DFT results

formula	space group	system	functional	remark	result
monolayer SnSe2 on a polar monolayer of α-In2Se3-type In2S3	-	1×1 on 1×1 cells, the polar layer strained to fit, the polar layer's dipole towards SnSe2, which lies on its fourfold side	optB86b-vdW	not checked against measurements; sensitive to the choice of valence shells	interlayer binding energy 19.65 meV/Å²; interlayer spacing between the facing atomic planes 2.980 Å
Ta$_{2}$C	P-3m1, no. 164	Ta-site Be (BeTa), element-rich limits at μ$_{i}$ = μ$_{i}$(pure element) or where a vacancy formation energy reaches zero, other compounds neglected	optB86b-vdW on r2SCAN geometries	not checked against measurements	solution energy (Ta-rich, Be from bulk Be) 3.29 eV; solution energy (C-rich, Be from bulk Be) 2.30 eV
RuSi	Pm-3m, no. 221	I hopping between interstitial positions, in its equilibrium configuration I kicks out a host Si atom and occupies its site	PBEsol on rescaled r2SCAN geometries	not checked against measurements; the small cell strains the interstitial, raising its energy; the small cell strains the saddle, raising its energy	migration barrier for diffusion in three dimensions (without zero-point energy) 1.88 eV; migration barrier for diffusion in three dimensions (with zero-point energy from r2SCAN) 1.88 eV
4H-SiC	P6$_{3}$mc, no. 186	H interstitial complexed with Si-site vanadium, 4H polytype, charge 0, spin 1, on the quasi-cubic site of Si, about Cs symmetry, nucleus: Si with 4 C at 1.84 to 1.90 Å, 3.15 Å from the atom with the most spin, mean of 2 alike	r2SCAN on HSE06 geometries	the isotropic part lacks core polarization	isotropic ²⁹Si hyperfine coupling a -8.38 MHz; axial ²⁹Si hyperfine coupling b (A∥ = a + 2b) -0.57 MHz